Relaxed structures from a DFT study of CH2CH2OH adsorbed on Ru(0001) precovered with 11.8 F per nm²

They can include metastable forms and reference structures, such as a clean host or a free molecule. Learned potentials proposed many of the starting structures, and made any amorphous part.

A slab (C2F12H5ORu64), relaxed in rev-vdW-DF2 with the first 32 atoms held:
84
Lattice="10.8425 0 0 -5.4212 9.3898 0 0 0 22.5" pbc="T T F"
Ru 0 1.565 6
Ru 2.711 1.565 6
Ru 5.421 1.565 6
Ru 8.132 1.565 6
Ru -1.355 3.912 6
Ru 1.355 3.912 6
Ru 4.066 3.912 6
Ru 6.777 3.912 6
Ru -2.711 6.26 6
Ru 0 6.26 6
Ru 2.711 6.26 6
Ru 5.421 6.26 6
Ru -4.066 8.607 6
Ru -1.355 8.607 6
Ru 1.355 8.607 6
Ru 4.066 8.607 6
Ru 1.355 0.783 8.138
Ru 4.066 0.783 8.138
Ru 6.777 0.783 8.138
Ru 9.487 0.783 8.138
Ru 0 3.13 8.138
Ru 2.711 3.13 8.138
Ru 5.421 3.13 8.138
Ru 8.132 3.13 8.138
Ru -1.355 5.477 8.138
Ru 1.355 5.477 8.138
Ru 4.066 5.477 8.138
Ru 6.777 5.477 8.138
Ru -2.711 7.825 8.138
Ru 0 7.825 8.138
Ru 2.711 7.825 8.138
Ru 5.421 7.825 8.138
Ru -0.008 1.565 10.263
Ru 2.708 1.571 10.283
Ru 5.419 1.566 10.284
Ru 8.115 1.572 10.301
Ru -1.359 3.919 10.264
Ru 1.35 3.924 10.261
Ru 4.075 3.901 10.284
Ru 6.777 3.912 10.284
Ru -2.716 6.267 10.3
Ru -0.014 6.268 10.287
Ru 2.693 6.262 10.261
Ru 5.418 6.258 10.276
Ru -4.061 8.61 10.265
Ru -1.367 8.609 10.297
Ru 1.347 8.606 10.252
Ru 4.053 8.61 10.262
Ru 6.739 0.688 12.348
Ru 9.536 0.73 12.326
Ru 1.332 0.781 12.31
Ru 4.05 0.85 12.344
Ru 0.015 3.107 12.303
Ru 2.672 3.167 12.32
Ru 8.177 3.21 12.348
Ru 1.32 5.491 12.329
Ru 4.011 5.504 12.314
Ru 6.707 5.455 12.334
Ru -2.744 7.844 12.337
Ru 2.743 7.797 12.327
Ru 5.399 7.836 12.295
Ru 5.399 3.147 12.413
Ru -1.396 5.42 12.368
Ru 0.035 7.885 12.36
F 8.091 1.588 13.816
F 2.718 0.093 13.916
F -1.221 6.968 13.862
F 6.708 7.001 13.925
F 10.741 0.083 13.966
F 4.834 1.97 13.994
F 6.153 4.236 14
F -2.127 4.413 14.021
F 0.484 9.064 14.034
F -0.012 2.887 14.187
F 1.131 5.484 14.24
F 2.64 3.261 14.26
O 3.892 5.47 14.392
C 2.898 7.729 14.465
H 3.225 4.775 14.67
H 1.85 7.507 14.703
H 3.141 8.745 14.813
C 3.82 6.731 15.122
H 4.854 7.091 15.186
H 3.469 6.484 16.138

A slab (C2F12H5ORu64), relaxed in rev-vdW-DF2 with the first 32 atoms held:
84
Lattice="10.8425 0 0 -5.4212 9.3898 0 0 0 22.5" pbc="T T F"
Ru 0 1.565 6
Ru 2.711 1.565 6
Ru 5.421 1.565 6
Ru 8.132 1.565 6
Ru -1.355 3.912 6
Ru 1.355 3.912 6
Ru 4.066 3.912 6
Ru 6.777 3.912 6
Ru -2.711 6.26 6
Ru 0 6.26 6
Ru 2.711 6.26 6
Ru 5.421 6.26 6
Ru -4.066 8.607 6
Ru -1.355 8.607 6
Ru 1.355 8.607 6
Ru 4.066 8.607 6
Ru 1.355 0.783 8.138
Ru 4.066 0.783 8.138
Ru 6.777 0.783 8.138
Ru 9.487 0.783 8.138
Ru 0 3.13 8.138
Ru 2.711 3.13 8.138
Ru 5.421 3.13 8.138
Ru 8.132 3.13 8.138
Ru -1.355 5.477 8.138
Ru 1.355 5.477 8.138
Ru 4.066 5.477 8.138
Ru 6.777 5.477 8.138
Ru -2.711 7.825 8.138
Ru 0 7.825 8.138
Ru 2.711 7.825 8.138
Ru 5.421 7.825 8.138
Ru -0.008 1.565 10.263
Ru 2.708 1.571 10.283
Ru 5.419 1.566 10.284
Ru 8.114 1.572 10.301
Ru -1.359 3.919 10.265
Ru 1.35 3.924 10.261
Ru 4.075 3.901 10.284
Ru 6.777 3.912 10.284
Ru -2.716 6.267 10.3
Ru -0.014 6.268 10.287
Ru 2.693 6.262 10.261
Ru 5.417 6.258 10.276
Ru -4.062 8.61 10.265
Ru -1.367 8.609 10.297
Ru 1.347 8.606 10.252
Ru 4.053 8.61 10.262
Ru 6.739 0.688 12.348
Ru 9.536 0.731 12.326
Ru 1.332 0.781 12.31
Ru 4.05 0.849 12.344
Ru 0.015 3.107 12.303
Ru 2.672 3.167 12.32
Ru 8.177 3.209 12.348
Ru 1.32 5.491 12.329
Ru 4.011 5.503 12.314
Ru 6.707 5.454 12.334
Ru -2.744 7.844 12.336
Ru 2.743 7.797 12.327
Ru 5.399 7.836 12.296
Ru 5.399 3.147 12.413
Ru -1.396 5.42 12.368
Ru 0.035 7.885 12.36
F 8.091 1.587 13.816
F 2.717 0.095 13.916
F -1.222 6.969 13.862
F 6.707 7.002 13.925
F 10.74 0.082 13.966
F 4.833 1.97 13.994
F 6.151 4.237 14
F -2.127 4.413 14.021
F 0.483 9.064 14.034
F -0.013 2.886 14.187
F 1.132 5.485 14.241
F 2.64 3.26 14.26
O 3.891 5.47 14.392
C 2.897 7.729 14.465
H 3.224 4.775 14.668
H 1.849 7.508 14.703
H 3.141 8.745 14.814
C 3.818 6.73 15.122
H 4.853 7.09 15.184
H 3.468 6.483 16.138

A slab (C2F12H5ORu64), relaxed in rev-vdW-DF2 with the first 32 atoms held:
84
Lattice="10.8425 0 0 -5.4212 9.3898 0 0 0 22.5" pbc="T T F"
Ru 0 1.565 6
Ru 2.711 1.565 6
Ru 5.421 1.565 6
Ru 8.132 1.565 6
Ru -1.355 3.912 6
Ru 1.355 3.912 6
Ru 4.066 3.912 6
Ru 6.777 3.912 6
Ru -2.711 6.26 6
Ru 0 6.26 6
Ru 2.711 6.26 6
Ru 5.421 6.26 6
Ru -4.066 8.607 6
Ru -1.355 8.607 6
Ru 1.355 8.607 6
Ru 4.066 8.607 6
Ru 1.355 0.783 8.138
Ru 4.066 0.783 8.138
Ru 6.777 0.783 8.138
Ru 9.487 0.783 8.138
Ru 0 3.13 8.138
Ru 2.711 3.13 8.138
Ru 5.421 3.13 8.138
Ru 8.132 3.13 8.138
Ru -1.355 5.477 8.138
Ru 1.355 5.477 8.138
Ru 4.066 5.477 8.138
Ru 6.777 5.477 8.138
Ru -2.711 7.825 8.138
Ru 0 7.825 8.138
Ru 2.711 7.825 8.138
Ru 5.421 7.825 8.138
Ru -0.017 1.577 10.308
Ru 2.7 1.569 10.261
Ru 5.418 1.581 10.262
Ru 8.128 1.564 10.287
Ru -1.355 3.911 10.284
Ru 1.352 3.926 10.267
Ru 4.07 3.921 10.265
Ru 6.78 3.903 10.277
Ru -2.71 6.26 10.279
Ru -0.001 6.264 10.297
Ru 2.691 6.27 10.284
Ru 5.412 6.255 10.261
Ru -4.068 8.613 10.265
Ru -1.362 8.601 10.269
Ru 1.345 8.61 10.291
Ru 4.054 8.611 10.263
Ru 1.429 0.729 12.33
Ru 4.073 0.805 12.287
Ru 6.743 0.857 12.335
Ru 2.721 3.092 12.304
Ru 0.045 3.226 12.347
Ru -1.405 5.455 12.337
Ru 4.054 5.483 12.324
Ru 6.745 5.502 12.315
Ru -0.028 7.845 12.323
Ru 5.425 7.809 12.289
Ru -2.728 7.862 12.335
Ru 9.42 0.692 12.354
Ru 8.098 3.143 12.405
Ru 5.358 3.204 12.362
Ru 1.328 5.423 12.374
Ru 2.723 7.886 12.357
F -0.068 1.579 13.77
F 5.347 0.131 13.932
F -1.409 6.974 13.898
F 1.513 6.955 13.88
F 7.544 1.932 14.005
F -1.933 4.174 13.99
F 0.634 4.423 14.037
F 3.214 9.024 14.023
F -3.006 9.238 13.98
F 2.518 2.624 14.172
F 6.861 5.676 14.222
F 5.451 7.816 14.24
O 4.126 5.652 14.396
C 5.23 3.412 14.505
H 4.762 6.404 14.608
H 6.293 3.563 14.726
H 4.925 2.402 14.823
C 4.374 4.449 15.201
H 3.38 4.065 15.443
H 4.869 4.801 16.119

A slab (C2F12H5ORu64), relaxed in rev-vdW-DF2 with the first 32 atoms held:
84
Lattice="10.8425 0 0 -5.4212 9.3898 0 0 0 22.5" pbc="T T F"
Ru 0 1.565 6
Ru 2.711 1.565 6
Ru 5.421 1.565 6
Ru 8.132 1.565 6
Ru -1.355 3.912 6
Ru 1.355 3.912 6
Ru 4.066 3.912 6
Ru 6.777 3.912 6
Ru -2.711 6.26 6
Ru 0 6.26 6
Ru 2.711 6.26 6
Ru 5.421 6.26 6
Ru -4.066 8.607 6
Ru -1.355 8.607 6
Ru 1.355 8.607 6
Ru 4.066 8.607 6
Ru 1.355 0.783 8.138
Ru 4.066 0.783 8.138
Ru 6.777 0.783 8.138
Ru 9.487 0.783 8.138
Ru 0 3.13 8.138
Ru 2.711 3.13 8.138
Ru 5.421 3.13 8.138
Ru 8.132 3.13 8.138
Ru -1.355 5.477 8.138
Ru 1.355 5.477 8.138
Ru 4.066 5.477 8.138
Ru 6.777 5.477 8.138
Ru -2.711 7.825 8.138
Ru 0 7.825 8.138
Ru 2.711 7.825 8.138
Ru 5.421 7.825 8.138
Ru 0.007 1.573 10.261
Ru 2.714 1.567 10.292
Ru 5.419 1.566 10.285
Ru 8.144 1.584 10.258
Ru -1.347 3.92 10.281
Ru 1.366 3.916 10.291
Ru 4.072 3.91 10.284
Ru 6.798 3.909 10.252
Ru -2.699 6.258 10.264
Ru 0.01 6.263 10.292
Ru 2.717 6.261 10.271
Ru 5.432 6.262 10.268
Ru -4.046 8.619 10.3
Ru -1.351 8.608 10.288
Ru 1.363 8.614 10.275
Ru 4.079 8.604 10.258
Ru 6.819 0.835 12.312
Ru 9.478 0.757 12.297
Ru 2.76 3.138 12.348
Ru 5.463 3.158 12.322
Ru 1.383 5.484 12.322
Ru 4.072 5.496 12.309
Ru 6.774 5.46 12.311
Ru 2.719 7.828 12.308
Ru 5.367 7.785 12.314
Ru 0.021 7.882 12.322
Ru 4.115 0.779 12.405
Ru 1.301 0.866 12.353
Ru 0.018 3.068 12.352
Ru 8.148 3.107 12.35
Ru -1.381 5.529 12.369
Ru -2.645 7.742 12.356
F -3.988 8.631 13.786
F 2.771 4.636 13.918
F -0.107 4.654 13.877
F 4.204 7.052 13.935
F 1.382 7.195 13.931
F 3.249 1.82 13.963
F 0.717 2.085 14.032
F -1.836 6.721 14.027
F -0.686 9.081 14.102
F 9.574 0.423 14.187
F 5.307 3.302 14.218
F 6.63 5.627 14.207
O 6.936 0.854 14.387
C 8.251 2.981 14.489
H 6.084 0.47 14.728
H -1.522 2.908 14.724
H 7.884 3.984 14.761
C 7.471 1.921 15.251
H 6.61 2.365 15.759
H 8.125 1.406 15.968
